Computed values

When dicalcium lead tetraoxide (Ca2PbO4) (space group Pbam, no. 55) is calculated with r2SCAN, the electron density-of-states effective mass is 0.405 mₑ, the m*e along the lightest axis is 0.357 mₑ, the heaviest principal electron mass is 0.457 mₑ, the CB to CB+1 separation ΔE at the CBM k-point is 1.30 eV, the hole DOS mass is 2.66 mₑ and the mh* along the lightest direction is 1.178 mₑ.

When double perovskite Ba2YSbO6 (space group Fm-3m, no. 225) is calculated with r2SCAN, the electron density-of-states effective mass is 0.43 mₑ, the m*e along the lightest axis is 0.44 mₑ, the heaviest principal electron mass is 0.44 mₑ, the CB to CB+1 separation ΔE at the CBM k-point is 0.50 eV, the hole DOS mass is 7.19 mₑ and the mh* along the lightest direction is 2.19 mₑ.

When half-Heusler ScNiBi (space group F-43m) is calculated with r2SCAN+rVV10, the electron density-of-states effective mass is 2.57 mₑ, the m*e along the lightest axis is 0.73 mₑ, the heaviest principal electron mass is 0.73 mₑ, the CB to CB+1 separation ΔE at the CBM k-point is 1.55 eV, the hole DOS mass is 1.20 mₑ and the mh* along the lightest direction is 0.38 mₑ.

When GaGeP (space group Pmn21, no. 31) is calculated with r2SCAN, the electron density-of-states effective mass is 0.93 mₑ, the m*e along the lightest axis is 0.19 mₑ, the heaviest principal electron mass is 0.31 mₑ, the CB to CB+1 separation ΔE at the CBM k-point is 0.00 eV, the hole DOS mass is 0.72 mₑ and the mh* along the lightest direction is 0.09 mₑ.